Simulation summary

At the r²SCAN+rVV10 on rescaled rev-vdW-DF2 geometries level, a substitutional Sb impurity at a lattice site 4.0 Å beneath the (110) surface of Rh (remark: the same calculation in rev-vdW-DF2 missed its lab check on pure metals) shows a substitution energy of Sb for Rh (Sb referenced to gas-phase SbH3 minus 3/2 H2, Rh to solid Rh) of -1.95 eV and an energy change on moving the impurity to this site from an equivalent site 5.2 Å below the surface of -0.08 eV.
At the RPBE on rescaled rev-vdW-DF2 geometries level, Ge_Al in Al3Ta(110) (Al termination, depth 1.1 Å) (remark: the same calculation in rev-vdW-DF2 missed its lab check on pure metals) shows a substitutional energy of Ge at the Al site (μ_Ge and μ_Al from the pure solids) of 0.28 eV and an energy change on moving the impurity to this site from an equivalent site 4.0 Å below the surface of -0.19 eV.
According to PBEsol on r²SCAN geometries, Ta-site Rh in amorphous Ta75Si25 (mean across local environments, one per site) (remark: not checked against measurements; a learned potential made the glass) has a substitution energy with bulk Rh and bulk Ta as reference states of -1.00 eV.
According to RPBE on rescaled rev-vdW-DF2 geometries, Si in place of one Co atom 3.0 Å below the Co/Si-terminated CoSi(100) surface (remark: the same calculation in rev-vdW-DF2 missed its lab check on pure metals; the clean slab may be magnetic; metastable, as a structure with a displaced host atom lies lower) has a substitution energy ΔE_sub (Si source: solid Si, Co sink: bulk ferromagnetic Co) of 2.02 eV.
According to r²SCAN+rVV10 on rescaled rev-vdW-DF2 geometries, B in place of one Al atom in the top plane of the Al/Sc-terminated Al3Sc(111) surface (B relaxes off the site) (remark: the same calculation in rev-vdW-DF2 missed its lab check on pure metals) has a substitution energy of B for Al (B referenced to gas-phase BH3 minus 3/2 H2, Al to solid Al) of 0.77 eV and an energy change on moving the impurity to this site from an equivalent site 4.9 Å below the surface of -0.37 eV.
At the BEEF-vdW on rescaled rev-vdW-DF2 geometries level, Ru in place of one Ni atom 1.6 Å below the Ni/Si-terminated NiSi(010) surface (axes b < a < c) (remark: the same calculation in rev-vdW-DF2 missed its lab check on pure metals) shows a substitution energy ΔE_sub (Ru source: solid Ru, Ni sink: bulk ferromagnetic Ni) of 0.00 eV and an energy change on moving the impurity to this site from an equivalent site 5.0 Å below the surface of -0.03 eV.
According to RPBE on rescaled rev-vdW-DF2 geometries, substitutional Sn at the Ti site 4.2 Å below the Al-terminated γ-TiAl(110) surface (Miller indices refer to the four-atom cell) (remark: the same calculation in rev-vdW-DF2 missed its lab check on pure metals) has an E_f(Sn_Ti) with μ_Sn from solid α-Sn and μ_Ti from solid Ti of 0.94 eV.
At the BEEF-vdW on rescaled rev-vdW-DF2 geometries level, a substitutional F impurity at a lattice site 2.5 Å beneath the (110) surface of Cu (remark: the same calculation in rev-vdW-DF2 missed its lab check on pure metals) shows an E_sub (F from HF(g) − ½H2(g), Cu to Cu(s)) of 1.59 eV and an energy change on moving the impurity to this site from an equivalent site 3.7 Å below the surface of -0.11 eV.
At the rev-vdW-DF2 level, a single Rh-for-Al substitution 2.2 Å under the mixed Al–Ir termination of IrAl(110) (remark: this method missed its lab check on pure metals) shows a substitutional energy of Rh at the Al site (μ_Rh and μ_Al from the pure solids) of 3.01 eV and an energy change on moving the impurity to this site from an equivalent site 4.4 Å below the surface of -0.36 eV.
At the RPBE on rescaled rev-vdW-DF2 geometries level, a single Hf-for-Si substitution 3.1 Å beneath the terminating Ni layer of δ-Ni2Si(100) (lattice parameters b < a < c) (remark: the same calculation in rev-vdW-DF2 missed its lab check on pure metals; the clean slab may be magnetic; metastable, as a structure with a displaced host atom lies lower) shows a substitutional energy of Hf at the Si site (μ_Hf and μ_Si from the pure solids) of 0.94 eV.
At the BEEF-vdW on rescaled rev-vdW-DF2 geometries level, Si-terminated hexagonal MoSi2(10-11) with one Mo atom 1.2 Å below the surface replaced by P (P displaced from the lattice site after relaxation) (remark: the same calculation in rev-vdW-DF2 missed its lab check on pure metals; a host atom moved far off its site) shows a substitution energy of P for Mo (P referenced to gas-phase PH3 minus 3/2 H2, Mo to solid Mo) of 1.55 eV and an energy change on moving the impurity to this site from an equivalent site 4.6 Å below the surface of -2.65 eV.
At the rev-vdW-DF2 level, Ge in place of one Ru atom in the top plane of the Ru(10-11) surface (remark: this method missed its lab check on pure metals) shows a substitutional energy of Ge at the Ru site (μ_Ge and μ_Ru from the pure solids) of -1.72 eV and an energy change on moving the impurity to this site from an equivalent site 4.4 Å below the surface of -2.00 eV.